Calculated properties

Compound & Case & Theory & Remark & Result \\
\hline
an extra Sn atom in amorphous AlN & charge +2, Fermi level at mid-gap, mean over cells' lowest sites & r²SCAN+rVV10 on r²SCAN geometries & not checked against measurements; a learned potential made the glass; the glass settled further in some cells & solution energy relative to bulk Sn 2.76 eV; E$_{sol}$ (ref. free Sn atom) -0.63 eV \\
amorphous In-Ga-Zn oxide (In:Ga:Zn = 2:3:1) & Ga atom (bonded to 4 O; 3.38 Å from the defect) at an O vacancy holding two H (charge 0; as two H on metals; the missing O was bonded to 1 In and 2 Ga; nearest metals Ga at 1.8 Å, In at 2.1 Å, Ga at 2.5 Å, Zn at 3.3 Å and Ga at 3.4 Å) & HSE06 on r²SCAN geometries & such values missed their lab check; a learned potential made the glass; the sign means little, as η is near 1 & C_Q(⁷¹Ga) 11.2 MHz \\
InAs (F-43m) with Si on 6.25% of the In sites (1.1×10²¹ cm⁻³) & periodic array of neutral dopants, at the undoped r2SCAN+rVV10 lattice, no spin-orbit coupling & TASK on r²SCAN geometries & not checked against measurements; the sampled k-points may miss some valleys & E$_{F}$ relative to the CB edge 1.369 eV \\
twinned bicrystal of MnP-type NiSi with hydrogen in the interstices of its (110) twin boundary & 1.47 solute atoms per nm² & r2SCAN & not checked against measurements & ΔE$_{seg}$, most stable site, referenced to the like site in bulk NiSi (negative for binding) -0.06 eV \\